| compound | case | method | remark | ¹⁷O quadrupole coupling C_Q (eQV_zz/h) [MHz] | EFG asymmetry parameter η |
|---|---|---|---|---|---|
| amorphous In-Ga-Zn oxide (In:Ga:Zn = 2:3:1) | O atom (bonded to 3 In and 1 Ga; to 2 In and 1 Ga without the defect; 3.76 Å from the defect) at interstitial H (charge -1; as a hydroxyl; nearest metals Ga at 2.3 Å, Zn at 2.5 Å, In at 2.6 Å, Ga at 3.1 Å and In at 3.1 Å) | r2SCAN | such values missed their lab check; a learned potential made the glass; metals trap two of the electrons, and in HSE06 such forms are almost never as stable as charge +1; includes a lasting rearrangement of the glass | 2.91 | 0.54 |